Calculated properties

Compound	Space group	Theory	Electron density of states mass [m_e]	Effective density of conduction states at 300 K [per cm³]	Distance to the next conduction band [eV]	Hole mass [m_e]	Hole density of states mass [m_e]	Effective density of valence states at 300 K [per cm³]
Zn2AlSb(OH)12	P-3	r²SCAN+rVV10	0.49	8.7e+18	1.69	2.5	5.7	3.4e+20
zircon-type lutetium orthophosphate	-	DFT (r2SCAN)	0.47	8.2e+18	0.45	3.4	4.4	2.3e+20